Hf at a Σ = 5 (001) twist boundary in fcc Rh, Γ = 1/0.72 atoms/nm² by RPBE (remark: the same calculation in r2SCAN missed its lab check) => segregation energy from a substitutional site in bulk Rh (negative if bound) (most stable site) -0.44 eV